crystal & symmetry & theory & result \\
\hline
intermetallic YSc$_2$In & No. 119 & r²SCAN & EFG V$_{zz}$ (Y) 1.07 ×10²¹ V/m²; Y quadrupolar asymmetry parameter η$_Q$ 0.00; EFG V$_{zz}$ (In) 5.92 ×10²¹ V/m²; In quadrupolar asymmetry parameter η$_Q$ 0.00; size of the In NMR quadrupolar coupling C$_Q$ 110 MHz; highest pure quadrupole resonance frequency of indium 18.4 MHz \\
intermetallic AgIn$_2$ & No. 141 & r²SCAN & EFG V$_{zz}$ (Ag) -0.83 ×10²¹ V/m²; Ag quadrupolar asymmetry parameter η$_Q$ 0.00; EFG V$_{zz}$ (In) -1.98 ×10²¹ V/m²; In quadrupolar asymmetry parameter η$_Q$ 0.31; size of the In NMR quadrupolar coupling C$_Q$ 37.0 MHz; highest pure quadrupole resonance frequency of indium 6.12 MHz \\
Na$_3$Al(PO$_4$)$_2$ & No. 12 & r²SCAN & EFG V$_{zz}$ (Al) -1.01 ×10²¹ V/m²; Al quadrupolar asymmetry parameter η$_Q$ 0.60; size of the Al NMR quadrupolar coupling C$_Q$ 3.58 MHz; highest pure quadrupole resonance frequency of aluminum 1.01 MHz; EFG V$_{zz}$ (P) -2.20 ×10²¹ V/m²; P quadrupolar asymmetry parameter η$_Q$ 0.05 \\
Zr6ZnSn & Pm-3 & r²SCAN & EFG V$_{zz}$ (Zr) 10.0 ×10²¹ V/m²; Zr quadrupolar asymmetry parameter η$_Q$ 0.18; size of the Zr NMR quadrupolar coupling C$_Q$ 42.7 MHz; highest pure quadrupole resonance frequency of zirconium 12.7 MHz; EFG V$_{zz}$ (Zn) 0.00 ×10²¹ V/m²; EFG V$_{zz}$ (Sn) 0.00 ×10²¹ V/m² \\
Sr2MnTaO6 & P21/c & r2SCAN+U & EFG V$_{zz}$ (Sr) -3.02 ×10²¹ V/m²; Sr quadrupolar asymmetry parameter η$_Q$ 0.70; size of the Sr NMR quadrupolar coupling C$_Q$ 22.3 MHz; highest pure quadrupole resonance frequency of strontium 3.57 MHz; EFG V$_{zz}$ (Mn) -3.62 ×10²¹ V/m²; Mn quadrupolar asymmetry parameter η$_Q$ 0.09 \\
Ti2Co5ZnB2 & P4/mbm & r²SCAN & EFG V$_{zz}$ (Ti) 1.98 ×10²¹ V/m²; Ti quadrupolar asymmetry parameter η$_Q$ 0.82; size of the Ti NMR quadrupolar coupling C$_Q$ 11.8 MHz; highest pure quadrupole resonance frequency of titanium 2.35 MHz; EFG V$_{zz}$ (Zn) 1.18 ×10²¹ V/m²; Zn quadrupolar asymmetry parameter η$_Q$ 0.00 \\
SrAlSi$_5$O$_2$N$_7$ & No. 1 & r²SCAN & EFG V$_{zz}$ (Sr) -4.14 ×10²¹ V/m²; Sr quadrupolar asymmetry parameter η$_Q$ 0.67; size of the Sr NMR quadrupolar coupling C$_Q$ 30.6 MHz; highest pure quadrupole resonance frequency of strontium 4.91 MHz; EFG V$_{zz}$ (Al) 0.74 ×10²¹ V/m²; Al quadrupolar asymmetry parameter η$_Q$ 0.41 \\
intermetallic La$_3$ZnAl$_3$ & No. 12 & r²SCAN & EFG V$_{zz}$ (Zn) 2.93 ×10²¹ V/m²; Zn quadrupolar asymmetry parameter η$_Q$ 0.58; size of the Zn NMR quadrupolar coupling C$_Q$ 8.65 MHz; highest pure quadrupole resonance frequency of zinc 2.45 MHz \\
intermetallic Y$_3$Rh$_3$InSn$_2$ & No. 38 & r²SCAN & EFG V$_{zz}$ (In) -1.87 ×10²¹ V/m²; In quadrupolar asymmetry parameter η$_Q$ 0.89; size of the In NMR quadrupolar coupling C$_Q$ 34.8 MHz; highest pure quadrupole resonance frequency of indium 5.42 MHz; EFG V$_{zz}$ (Sn) -4.91 ×10²¹ V/m²; Sn quadrupolar asymmetry parameter η$_Q$ 0.65 \\
La$_7$BCl$_{12}$ & No. 148 & r2SCAN+rVV10 & EFG V$_{zz}$ (B) 0.19 ×10²¹ V/m²; B quadrupolar asymmetry parameter η$_Q$ 0.00; size of the B NMR quadrupolar coupling C$_Q$ 0.188 MHz; highest pure quadrupole resonance frequency of boron 0.094 MHz \\
intermetallic Ti$_5$Mn$_4$Al & No. 123 & r²SCAN & EFG V$_{zz}$ (Al) -0.51 ×10²¹ V/m²; Al quadrupolar asymmetry parameter η$_Q$ 0.00; size of the Al NMR quadrupolar coupling C$_Q$ 1.80 MHz; highest pure quadrupole resonance frequency of aluminum 0.539 MHz \\
YMn6Co6 & Immm & r²SCAN & EFG V$_{zz}$ (Y) -3.53 ×10²¹ V/m²; Y quadrupolar asymmetry parameter η$_Q$ 0.52 \\
magnesium nickel platinum oxide MgNiPt$_2$O$_6$ & No. 65 & r2SCAN+U & EFG V$_{zz}$ (Mg) 2.52 ×10²¹ V/m²; Mg quadrupolar asymmetry parameter η$_Q$ 0.08; size of the Mg NMR quadrupolar coupling C$_Q$ 12.1 MHz; highest pure quadrupole resonance frequency of magnesium 3.63 MHz; EFG V$_{zz}$ (Ni) -18.0 ×10²¹ V/m²; Ni quadrupolar asymmetry parameter η$_Q$ 0.03 \\
scandium rhodium palladium boride Sc$_2$Rh$_4$Pd$_2$B & No. 139 & r²SCAN & EFG V$_{zz}$ (Sc) -0.54 ×10²¹ V/m²; Sc quadrupolar asymmetry parameter η$_Q$ 0.00; size of the Sc NMR quadrupolar coupling C$_Q$ 2.90 MHz; highest pure quadrupole resonance frequency of scandium 0.621 MHz; EFG V$_{zz}$ (Rh) -3.97 ×10²¹ V/m²; Rh quadrupolar asymmetry parameter η$_Q$ 0.38 \\
Cd2RuF8 & C2/m & r²SCAN & EFG V$_{zz}$ (Cd) 5.06 ×10²¹ V/m²; Cd quadrupolar asymmetry parameter η$_Q$ 0.86; EFG V$_{zz}$ (Ru) 24.1 ×10²¹ V/m²; Ru quadrupolar asymmetry parameter η$_Q$ 0.31; size of the Ru NMR quadrupolar coupling C$_Q$ 268 MHz; highest pure quadrupole resonance frequency of ruthenium 78.8 MHz \\
Os2OBr8 & C2/m & r2SCAN+rVV10 & EFG V$_{zz}$ (O) -6.13 ×10²¹ V/m²; O quadrupolar asymmetry parameter η$_Q$ 0.95; size of the O NMR quadrupolar coupling C$_Q$ 3.79 MHz; highest pure quadrupole resonance frequency of oxygen 1.01 MHz \\
Sc$_4$BiPSe$_2$ & No. 10 & r²SCAN & EFG V$_{zz}$ (Bi) 5.74 ×10²¹ V/m²; Bi quadrupolar asymmetry parameter η$_Q$ 0.45; size of the Bi NMR quadrupolar coupling C$_Q$ 58.5 MHz; highest pure quadrupole resonance frequency of bismuth 9.60 MHz; EFG V$_{zz}$ (P) -0.35 ×10²¹ V/m²; P quadrupolar asymmetry parameter η$_Q$ 0.84 \\
intermetallic SrLa$_2$Cu$_2$ & No. 127 & r²SCAN & EFG V$_{zz}$ (Sr) 4.23 ×10²¹ V/m²; Sr quadrupolar asymmetry parameter η$_Q$ 0.00; size of the Sr NMR quadrupolar coupling C$_Q$ 31.2 MHz; highest pure quadrupole resonance frequency of strontium 5.20 MHz; EFG V$_{zz}$ (La) 5.86 ×10²¹ V/m²; La quadrupolar asymmetry parameter η$_Q$ 0.64 \\
C$_{22}$H$_{42}$Si$_2$ & No. 2 & r2SCAN+rVV10 & EFG V$_{zz}$ (Si) 4.16 ×10²¹ V/m²; Si quadrupolar asymmetry parameter η$_Q$ 0.11 \\
nickel zinc arsenide Ni$_3$Zn$_2$As & No. 166 & r²SCAN & EFG V$_{zz}$ (Ni) 4.62 ×10²¹ V/m²; Ni quadrupolar asymmetry parameter η$_Q$ 0.42; size of the Ni NMR quadrupolar coupling C$_Q$ 18.1 MHz; highest pure quadrupole resonance frequency of nickel 9.30 MHz; EFG V$_{zz}$ (Zn) -4.39 ×10²¹ V/m²; Zn quadrupolar asymmetry parameter η$_Q$ 0.00 \\
ordered Na$_2$Ba$_{0.25}$Sr$_{0.75}$ & No. 156 & r²SCAN & EFG V$_{zz}$ (Ba) -0.25 ×10²¹ V/m²; Ba quadrupolar asymmetry parameter η$_Q$ 0.00; size of the Ba NMR quadrupolar coupling C$_Q$ 1.41 MHz; highest pure quadrupole resonance frequency of barium 0.704 MHz \\
YCuGeTe$_3$ & No. 62 & r2SCAN+rVV10 & EFG V$_{zz}$ (Ge) 5.54 ×10²¹ V/m²; Ge quadrupolar asymmetry parameter η$_Q$ 0.14; size of the Ge NMR quadrupolar coupling C$_Q$ 26.3 MHz; highest pure quadrupole resonance frequency of germanium 4.37 MHz \\
intermetallic Y$_2$Ir$_3$Cu & No. 166 & r²SCAN & EFG V$_{zz}$ (Y) -0.88 ×10²¹ V/m²; Y quadrupolar asymmetry parameter η$_Q$ 0.00; EFG V$_{zz}$ (Cu) -4.19 ×10²¹ V/m²; Cu quadrupolar asymmetry parameter η$_Q$ 0.00; size of the Cu NMR quadrupolar coupling C$_Q$ 22.3 MHz; highest pure quadrupole resonance frequency of copper 11.1 MHz \\
CaY3Mg4 & P4/mmm & r²SCAN & EFG V$_{zz}$ (Ca) 0.24 ×10²¹ V/m²; Ca quadrupolar asymmetry parameter η$_Q$ 0.00; size of the Ca NMR quadrupolar coupling C$_Q$ 0.235 MHz; highest pure quadrupole resonance frequency of calcium 0.050 MHz; EFG V$_{zz}$ (Mg) 0.25 ×10²¹ V/m²; Mg quadrupolar asymmetry parameter η$_Q$ 0.94 \\